DFT results

revTPSS run on ordered Sc0.6In0.4N (I4/mmm), biaxially strained by -3% in the (001) plane, cell otherwise fixed finished: ΔE vs. the undeformed cell = 38.84 meV per atom, average in-plane stress (σ_xx + σ_yy)/2 (tensile > 0) = -17.34 GPa
PBEsol run on ScAl5N6 (P3m1) finished: mass density = 3.304 g cm⁻³, average nearest-neighbor distance = 1.911 angstrom, length of lattice vector a = 3.168 angstrom, cell parameter along the c axis = 15.26 angstrom, Sc-site bond length averaged over the 4 nearest neighbours = 2.032 angstrom
LDA run on Co2BeGa (Fm-3m) finished: mean atomic volume = 9.9 A^3/atom
PBEsol run on Li2CaSiO4 (P3121), [0001] axis strained uniaxially by -1.2% finished: electron effective mass = 0.61 m₀
PET-MAD-S 1.6 (machine-learned potential) run on InBP2 (R3m) finished: mean atomic volume = 18.2 A^3/atom
PBEsol run on rutile SnO2, [001] axis strained uniaxially by -2% finished: calculated VBM–CBM gap = 1.01 eV [experiment: unstrained SnO2 (tetragonal, P42/mnm): band gap 3.6 eV]
PBE run on Ti2Nb3WN6 (P3m1) finished: D(E) averaged from about 0.4 eV below to about 0.4 eV above E_F = 0.448 states/eV per atom
rigid-ion Morse (force field) run on ordered MgSn0.5Si0.5O3 (R3) finished: Voigt–Reuss–Hill shear modulus = 74.33 GPa, Hill-averaged Young's modulus = 193.6 GPa, c11 = 328.7 GPa, c12 = 140.4 GPa, c13 = 76.73 GPa, c33 = 252.7 GPa
r2SCAN run on SmY2O4Cl (P4/mmm) finished: magnetization M = 0.62 Bohr magnetons per atom
r2SCAN+D4 run on MgHgS2 (P-4m2) finished: calculated VBM–CBM gap = 1.54 eV
SCAN run on Co5Pd (R32), uniaxial ε_[1-100] = -3%, ε_⊥ = 0 finished: D(E) averaged from about 0.2 eV below to about 0.2 eV above E_F = 0.711 states/eV per atom, spin polarization ratio near the Fermi energy = -66.44 %, maximum local spin moment = 1.875 μB
PBE run on In5P4As (I-4), at 6 GPa finished: mean atomic volume = 24.7 A^3/atom
LDA run on CuInPI (I212121) finished: wavenumber of the lowest-lying optical phonon at the Brillouin zone centre (negative if imaginary) = 46.73 1/cm
LDA run on KLaTi2O6 (P4/mmm), shear strain of +2.4% between the [100] and [001] directions finished: ΔE vs. the undeformed cell = 2.269 meV per atom, shear stress τ = 2.608 GPa
PET-OMAD-S (machine-learned potential) run on ordered In0.4Al0.6N (R-3m), biaxially strained by +2.4% in the (0001) plane, cell otherwise fixed finished: ΔE vs. the undeformed cell = 19.74 meV per atom, average in-plane stress (σ_xx + σ_yy)/2 (tensile > 0) = 12.47 GPa
revPBE run on rock-salt RbCl (Fm-3m) finished: average high-frequency dielectric constant = 2.162, polarization-averaged long-wavelength refractive index = 1.470, double refraction (n_e − n_o) = 0.000 [experiment: electronic permittivity 2.19, refractive index 1.4936 (cubic, at 589 nm)]
PBE run on Hf5Zr2N7 (C2/m), (010) biaxial strain, ε = +1% finished: mean atomic volume = 12.0 A^3/atom
PET-OMat-S (machine-learned potential) run on Ba2ZrPbO6 (Fm-3m), biaxially strained by +1.5% in the (111) plane, cell otherwise fixed finished: ΔE vs. the undeformed cell = 6.190 meV per atom, average in-plane stress (σ_xx + σ_yy)/2 (tensile > 0) = 4.074 GPa
PET-OMat-S (machine-learned potential) run on CoNi3Si4 (Pm) finished: formation energy = -0.50 eV per atom
rev-vdW-DF2 run on PbCdCl4 (P2/m) finished: B_0 = 20 GPa
PBEsol run on Hf2WNb2N5 (Immm) finished: formation energy = -1.28 eV per atom
r2SCAN run on Ag2CoNiF7 (C2/m) finished: magnetization M = 0.36 Bohr magnetons per atom
PET-OMat-S (machine-learned potential) run on MnFe2Ni2 (P4/mmm), [001] axis strained uniaxially by -0.75% finished: ΔE vs. the undeformed cell = 0.276 meV per atom, uniaxial stress (+ tensile, − compressive) = -1.032 GPa
HSE06 run on YSc2AlN4 (P1), P1 ordered phase, 58% dissimilar pairs (remark: doubtful: it includes the strain energy of another functional's geometry) finished: total energy minus that of the Cm configuration in which 54% of pairs are unlike = 27.04 meV per atom